Calculated properties

Formula, System, Functional, Remark, Result
"aminated monoclinic HfO2(001), with 3.8 bridging NH2 and 3.8 bridging OH per nm²", "Cl atom (in ClMoO2; bonded to Mo) of the adsorbed product of the step N-H* + MoO2Cl2 → N-MoO2Cl* + HCl, coverage 0.95 per nm²", HSE06 ΔSCF on r2SCAN+rVV10 geometries, "its lab check passed, but had no case like this; the surface is metastable, as it has a lower form; the product may have lower forms", "Cl 2p3/2 binding energy (referenced to the vacuum level of the adsorbate-free surface, calibrated to one measured line) 203.24 eV"
bromine-passivated Si(100)-2×1 surface with a single Br on every dimer atom, "Cl atom (in Cl2MoO2; bonded to Mo; one of 2 alike) of reacted MoO2Cl2 (turned into BrCl2MoO2 (with Br from the slab, on Si)), coverage 0.85 per nm²", r2SCAN ΔSCF on r2SCAN+rVV10 geometries, "its lab check passed, but had no case like this; other products may be lower; less sure, as electrons probably drifted into a level that the hole pulls down", "Cl 2p3/2 binding energy (referenced to the vacuum level of the adsorbate-free surface, calibrated to one measured line) 203.46 eV"
(0001) face of ruthenium with 25% of its hcp hollows filled by oxygen in a 2×2 superstructure, "Cl atom (in Cl3Si; bonded to Si; Cl-Si 2.02 Å) of the adsorbed product of the step Si2Cl6 → SiCl3* + SiCl3* (SiCl3 = trichlorosilyl), coverage 0.99 per nm²", r2SCAN ΔSCF on r2SCAN+rVV10 geometries, "its lab check passed, but had no case like this; the product may have lower forms", "Cl 2p3/2 core-level binding energy (CLBE, Fermi-level reference, aligned to one measured peak) 200.20 eV"
β-Si3N4(10-10) termination carrying 4.5 NH2 + 4.5 NH per nm², "Cl atom (bonded to Zr; one of 2 alike) of intact adsorbed ZrCl4, coverage 0.76 per nm²", PBEsol ΔSCF on r2SCAN+rVV10 geometries, "its lab check passed, but had no case like this", "Cl 2p3/2 binding energy (referenced to the vacuum level of the adsorbate-free surface, calibrated to one measured line) 202.29 eV"